Calculated properties

Compound, Symmetry, System, Theory, Remark, E_vac − E_CBM [eV]
H3CdSI3, "P1, No. 1", "freestanding sheet, 4L", HSE06+D3, doubtful, 2.92
ordered In0.5Ga0.5O, "R-3m, No. 166", "(11-20) slab, 9.0 Å thick film", r2SCAN+D3(BJ)-ATM, -, 4.21
CdCa2AsSb, "Cmc21, No. 36", "(100) slab, 4.4 Å thick film", WC, -, 2.86
Cd2Rb2OSe2, "C2/m, No. 12", "(010) slab, 4.3 Å thick film", r2SCAN+D4, -, 1.27
VCoO4, "C2/m, No. 12", "(100) slab, 11.0 Å thick film", GGA-PBEsol, -, 7.32
PbSe2 (lead diselenide), "I4/mcm, No. 140", "(100) slab, 12.8 Å thick film", TASK, -, 4.13
ordered In0.8Al0.2Sb, "I-4m2, No. 119", "(100) slab, 9.1 Å thick film", BEEF-vdW, -, 4.06
HgPb2O2Cl2, "C2/m, No. 12", "(010) slab, 9.7 Å thick film", r2SCAN meta-GGA, -, 2.93
AsSe2, C2/m, "sheet, 2 layers", optB88-vdW, doubtful, 4.28
PtSSe, -, sheet, DFT-LDA, -, 4.66
CuC4N2H4Cl2, -, "neutral C-on-N antisite in a sheet, 26-atom cell", GGA-PBEsol, -, 4.75
alpha-YSF, P4/nmm, "(100) surface, 3.7 Å film", HSE06 hybrid DFT, -, 2.85
Sn2Pb2MgSe5, "Imm2, No. 44", "(100) slab, 8.3 Å thick film", TASK, -, 2.59
Ga2Al3P3Sb2, Imm2, "(100) surface, 8.1 Å film", HSEsol, -, 4.01
InNaSe2, "R-3m, No. 166", "(11-20) slab, 9.9 Å thick film", PBE0@PBE, -, 3.38
Bi2MgBa2, "Cmc21, No. 36", "(100) slab, 7.5 Å thick film", r2SCAN meta-GGA, -, 3.15